{"compound": "monoclinic HfO2", "space_group": "P21/c", "system": "Sr on Hf's site, net spin 1 μB at charge -1 and 0 μB at charge -2", "method": "DD-r2SCAN", "remark": "one charge is never the lowest (negative U)", "mass-weighted displacement ΔQ between the charge states (-1/-2) [amu^½ Å]": 3.60, "largest displacement of an atom between the charge states (-1/-2) [Å]": 0.26}